Crystal; Space group; Case; Theory; Remark; Isotropic ⁹¹Zr HFCC [MHz]
ordered Hf₀.₅Zr₀.₅O₂; Pc; Si–Sr defect pair (Si(Hf)–Sr(Hf)), polar orthorhombic phase, Hf and Zr in alternate (001) planes, charge -1, spin 1/2, about C1 symmetry, nucleus: Zr with 7 O at 2.06 to 2.34 Å, 2.15 Å from the atom with the most spin; PBEsol on HSE06 geometries; "this charge is never the stable one; the isotropic part is numerically unsure by about 3 MHz; the isotropic part lacks core polarization"; 0.58
monoclinic ZrO2; P21/c; La on Zr's site next to Sc on Zr's site, charge -1, spin 1/2, about C1 symmetry, nucleus: Zr with 7 O at 2.06 to 2.23 Å, 3.11 Å from the atom with the most spin; PBEsol on HSE06 geometries; "this charge is never the stable one; the isotropic part is numerically unsure by about 3 MHz; the isotropic part lacks core polarization"; 4.74